DFT results

gaseous BCl(NMe3), name: chloro(trimethylamine)boron by binary-encounter-Bethe (BEB) theory on Hartree-Fock orbitals with an ωB97M-V threshold (remark: not checked against measurements) → peak total electron-impact ionisation cross-section 15.9 Å², peak position of the electron-impact ionization cross section 72 eV
gaseous HfI3, name: hafnium triiodide by binary-encounter-Bethe (BEB) theory on Hartree-Fock orbitals with an ωB97M-V threshold (remark: not checked against measurements; Hartree-Fock's electronic state may differ from DFT's) → peak total electron-impact ionisation cross-section 19.5 Å², peak position of the electron-impact ionization cross section 55 eV
gaseous SiCpCl, name: chloro(cyclopentadienyl)silicon by binary-encounter-Bethe (BEB) theory on Hartree-Fock orbitals with an ωB97M-V threshold (remark: not checked against measurements) → peak total electron-impact ionisation cross-section 17.1 Å², peak position of the electron-impact ionization cross section 68 eV
gaseous BHMe, name: hydrido(methyl)boron by binary-encounter-Bethe (BEB) theory on Hartree-Fock orbitals with an ωB97M-V threshold (remark: not checked against measurements) → peak total electron-impact ionisation cross-section 5.60 Å², peak position of the electron-impact ionization cross section 68 eV
gaseous NbCl5(OH2), name: aquapentachloroniobium by binary-encounter-Bethe (BEB) theory on Hartree-Fock orbitals with an ωB97M-V threshold (remark: not checked against measurements; Hartree-Fock's electronic state may differ from DFT's) → peak total electron-impact ionisation cross-section 20.6 Å², peak position of the electron-impact ionization cross section 74 eV
gaseous Hf(EtCp)(NMe2)2, name: bis(dimethylamido)(ethylcyclopentadienyl)hafnium by binary-encounter-Bethe (BEB) theory on Hartree-Fock orbitals with an ωB97M-V threshold (remark: not checked against measurements; Hartree-Fock's electronic state may differ from DFT's) → peak total electron-impact ionisation cross-section 36.4 Å², peak position of the electron-impact ionization cross section 73 eV
gaseous ReO3Br, name: bromotrioxorhenium by binary-encounter-Bethe (BEB) theory on Hartree-Fock orbitals with an ωB97M-V threshold (remark: not checked against measurements; Hartree-Fock's electronic state may differ from DFT's) → peak total electron-impact ionisation cross-section 10.4 Å², peak position of the electron-impact ionization cross section 90 eV
gaseous AlF2Cl, name: chlorodifluoroaluminium by binary-encounter-Bethe (BEB) theory on Hartree-Fock orbitals with an ωB97M-V threshold (remark: not checked against measurements) → peak total electron-impact ionisation cross-section 6.76 Å², peak position of the electron-impact ionization cross section 90 eV
gaseous RhH3, name: rhodium trihydride by binary-encounter-Bethe (BEB) theory on Hartree-Fock orbitals with an ωB97M-V threshold (remark: not checked against measurements; Hartree-Fock's electronic state may differ from DFT's) → peak total electron-impact ionisation cross-section 7.39 Å², peak position of the electron-impact ionization cross section 74 eV
gaseous SH(NEt2), name: (diethylamido)hydridosulfur by binary-encounter-Bethe (BEB) theory on Hartree-Fock orbitals with an ωB97M-V threshold (remark: not checked against measurements) → peak total electron-impact ionisation cross-section 16.7 Å², peak position of the electron-impact ionization cross section 73 eV
gaseous TeOF2, name: difluorooxotellurium by binary-encounter-Bethe (BEB) theory on Hartree-Fock orbitals with an ωB97M-V threshold (remark: not checked against measurements) → peak total electron-impact ionisation cross-section 6.69 Å², peak position of the electron-impact ionization cross section 100 eV
gaseous CoBr3, name: cobalt tribromide by binary-encounter-Bethe (BEB) theory on Hartree-Fock orbitals with an ωB97M-V threshold (remark: not checked against measurements; Hartree-Fock's electronic state may differ from DFT's) → peak total electron-impact ionisation cross-section 13.6 Å², peak position of the electron-impact ionization cross section 66 eV
gaseous TaF5(py), name: pentafluoro(pyridine)tantalum by binary-encounter-Bethe (BEB) theory on Hartree-Fock orbitals with an ωB97M-V threshold (remark: not checked against measurements; Hartree-Fock's electronic state may differ from DFT's) → peak total electron-impact ionisation cross-section 17.9 Å², peak position of the electron-impact ionization cross section 102 eV
gaseous SnMe3(OPh), name: trimethyl(phenoxo)tin by binary-encounter-Bethe (BEB) theory on Hartree-Fock orbitals with an ωB97M-V threshold (remark: not checked against measurements) → peak total electron-impact ionisation cross-section 26.2 Å², peak position of the electron-impact ionization cross section 74 eV
gaseous SiMe2Br, name: bromodimethylsilicon by binary-encounter-Bethe (BEB) theory on Hartree-Fock orbitals with an ωB97M-V threshold (remark: not checked against measurements) → peak total electron-impact ionisation cross-section 13.2 Å², peak position of the electron-impact ionization cross section 65 eV
gaseous Ta(CF3)F4, name: tetrafluoro(trifluoromethyl)tantalum by binary-encounter-Bethe (BEB) theory on Hartree-Fock orbitals with an ωB97M-V threshold (remark: not checked against measurements; Hartree-Fock's electronic state may differ from DFT's) → peak total electron-impact ionisation cross-section 10.7 Å², peak position of the electron-impact ionization cross section 126 eV